Task: estimate the r²SCAN+rVV10 result for RbHg2Cl5 (rubidium mercury chloride) (P21/m, no. 11).
Answer: ΔE_hull 20 meV/atom, crystal binding energy relative to isolated atoms 2.33 eV per atom, ρ_calc 4.83 g/cc and ΔE_f with SOC -1.220 eV per atom